Computed values

| Crystal | Space group | Theory | V/N [Å3/atom] |
|---|---|---|---|
| VAuB | Cmcm | DFT-r2SCAN | 11.9 |
| AsHfRbS | No. 59 | DFT-r2SCAN | 30.7 |
| OSe3Te | No. 1 | r²SCAN+D4 | 26.1 |
| AlCuGaHO4 | No. 31 | r²SCAN+D4 | 9.3 |